crystal	case	theory	remark	result
O_i in a-In-Ga-Zn-O (In:Ga:Zn = 1:2:1)	mean over 3 sites with 2 Ga + 1 Zn around the defect's anion	HSE	a learned potential made the glass; not checked against measurements; it may sooner change its charge at some sites; a lower hop is often missed	lowest single-hop barrier (charge -2, the spare oxide ion moves on) 0.78 eV
oxygen interstitial (O_i) in low-density amorphous InGaZnO4, density 4.75 g/cc	mean over sites	HSE06 (relaxed in HSE06)	a learned potential made the glass; not checked against measurements; it may sooner change its charge at most sites; a lower hop is often missed	lowest single-hop barrier (charge 0, the O-O bond passes to another pair of O) 1.56 eV
interstitial H in amorphous In-Al-Zn oxide (In:Al:Zn = 3:1:2)	mean over 4 sites with 2 In around the site	HSE	a learned potential made the glass; not checked against measurements; in r2SCAN it would probably ionise first at some sites; a larger cell would probably lower r2SCAN's barrier at most sites	minimum one-step migration barrier of H from a metal cation to a lattice oxygen, giving OH, in the -1 charge state 1.30 eV
interstitial H in amorphous In-Ge oxide (In:Ge = 5:1)	mean over sites	HSE06 (relaxed in HSE06)	a learned potential made the glass; not checked against measurements; in r2SCAN it would probably ionise first at some sites	Ea,min of a single metal-to-metal H hop, q = -1 0.80 eV
V_O defect in amorphous In-Ga-Zn oxide, In/Ga/Zn = 2/1/3	mean over sites	HSE06 (relaxed in HSE06)	a learned potential made the glass; not checked against measurements	minimum activation energy for a single vacancy jump, charge state +2 0.61 eV
molecular N2 trapped interstitially in an amorphous In/Ga/Zn oxide, In:Ga:Zn = 1:3:2	mean over sites beside voids	r²SCAN	a learned potential made the glass; not checked against measurements; a lower hop is often missed; one hop doesn't show how mobile it is	lowest single-hop diffusion barrier for N2 (q = 0) 1.70 eV
H_i in a-In-Ga-Mg-O (In:Ga:Mg = 1:1:1)	mean over sites	r²SCAN	a learned potential made the glass; not checked against measurements	Ea,min (single proton hop to another O, q = +1) 0.70 eV
interstitial N2 in amorphous Ga-Zn-O (Ga:Zn = 1:5)	mean over sites beside voids	DD-PBE0	a learned potential made the glass; not checked against measurements; a lower hop is often missed; one hop doesn't show how mobile it is	lowest single-hop diffusion barrier for N2 (q = 0) 1.54 eV
oxygen vacancy (V_O) in amorphous indium gallium oxide with In:Ga = 1:5	mean over sites	HISS	a learned potential made the glass; not checked against measurements	minimum activation energy for a single vacancy jump, charge state +2 0.84 eV
F_O in amorphous In-Ga-Zn-O (In:Ga:Zn = 2:1:2)	mean over sites	HSE06 (relaxed in HSE06)	a learned potential made the glass; not checked against measurements; a lower hop is often missed; one hop doesn't show how mobile it is	minimum migration barrier for a single F hop in the +1 charge state 1.46 eV
V_O containing one H in amorphous In_1Sn_1Zn_1O_x	mean over sites	HSE	a learned potential made the glass; not checked against measurements; in r2SCAN it would probably ionise first at some sites	minimum one-step migration barrier of H from a metal cation to a lattice oxygen, giving OH, in the +1 charge state 1.21 eV; Ea,min of a single metal-to-metal H hop, q = +1 2.03 eV
interstitial F in amorphous In-Ga-Zn oxide (In:Ga:Zn = 10:1:1)	mean over sites	HISS	a learned potential made the glass; not checked against measurements; a lower hop is often missed; one hop doesn't show how mobile it is; the sites that gave a value needn't be typical	minimum migration barrier for a single F hop in the -1 charge state 1.24 eV